Calculated properties

1. tetragonal Pu2Ni2Sn in P4/mbm, no. 127: GGA-PBEsol (remark: not the ground state) average DOS within approximately ±0.2 eV of the Fermi level 3.065 states/eV per atom, spin polarization near the Fermi level 83.84 %, largest on-site spin moment 4.610 μ_B
2. hexagonal Sc3IrGa2Al3 in P-62m, no. 189: r²SCAN average DOS within approximately ±0.2 eV of the Fermi level 0.325 states/eV per atom
3. (0 1 0) orthorhombic Sr2CaGa2Ge2 surface in Immm, no. 71, 9.2 Å film: r²SCAN average DOS within approximately ±0.2 eV of the Fermi level 0.499 states/eV per atom
4. (1 0 0) tetragonal CaPd2PAs surface in I4mm, no. 107, 8.4 Å film: r²SCAN+D3(BJ) average DOS within approximately ±0.2 eV of the Fermi level 0.352 states/eV per atom
5. hexagonal YAgAl in P-6m2, no. 187: r²SCAN+D3(BJ)-ATM average DOS within approximately ±0.2 eV of the Fermi level 0.427 states/eV per atom
6. Mg2Ru2Sn, (100) film, about 10 Å thick (on the ordered crystal's own axes), with Cd for the outermost Mg: r²SCAN (remark: doubtful: the cells may be in different spin or electronic states, so their differences needn't come from the stated change) average DOS within approximately ±0.2 eV of the Fermi level 0.606 states/eV per atom
7. tetragonal Ti4Nb4Zn in I4/mmm, no. 139: r²SCAN+rVV10 average DOS within approximately ±0.2 eV of the Fermi level 1.198 states/eV per atom
8. TiVCoAl, (110) film, about 8 Å thick, with Ga for the outermost Al: BEEF-vdW average DOS within approximately ±0.2 eV of the Fermi level 0.730 states/eV per atom, spin polarization near the Fermi level 23.94 %, largest on-site spin moment 2.095 μ_B
9. Au5Cu4, (001)-oriented slab, about 7 Å thick, with Zn for the outermost Au: GGA-PBEsol (remark: doubtful) average DOS within approximately ±0.2 eV of the Fermi level 0.395 states/eV per atom
10. (1 0 0) tetragonal Ca4Sb2N surface in I4/mmm, no. 139, 9.5 Å film: HSE average DOS within approximately ±0.2 eV of the Fermi level 0.720 states/eV per atom
11. hexagonal Mg2PdAl in P63/mmc, no. 194: rev-vdW-DF2 average DOS within approximately ±0.2 eV of the Fermi level 0.318 states/eV per atom
12. MoRuGe4 in P21/m, (010) surface, 3.5 Å film: GGA-PBEsol average DOS within approximately ±0.2 eV of the Fermi level 0.939 states/eV per atom